Computed values

With r²SCAN+U, we obtain for monoclinic CaMnP₄O₁₂ (#15) a rigidity modulus of 27.1 GPa, a modulus of elasticity of 68.8 GPa, a Poisson coefficient of 0.27, a ρ of 2.83 g/cm3, a bulk modulus of elasticity of 48.1 GPa and a universal anisotropy index (5G_V/G_R + K_V/K_R − 6) of 1.5.
Calculations on monoclinic Sr₃Ir₂In₃ (#12) with r2SCAN meta-GGA yield a density of electronic states at ε_F of 0.42 per eV per atom.